Simulation summary

r2SCAN+D3(BJ)+SOC run on Ti3Pt in Pm-3n, Zn_Pt, substituted fraction x = 1/8 finished: DOS within ~0.4 eV of EF = 1.114 states/eV per atom
PET-OMat-S (machine-learned potential) run on Y3Fe8Ni in R-3m, V_Y (q = 0) (20-fold site), 36-atom supercell, referenced to the pure elements finished: E_f = 3.79 eV
MACE-MPA-0 (machine-learned potential) run on Zr2Ti4VN7 in Imm2 finished: compression modulus = 246 GPa
HSE12s run on Ti2Ni2Ga in P4/mbm, (100) surface, 10.0 Å film (remark: doubtful: it includes the strain energy of another functional's geometry) finished: surface energy = 2.39 J/m²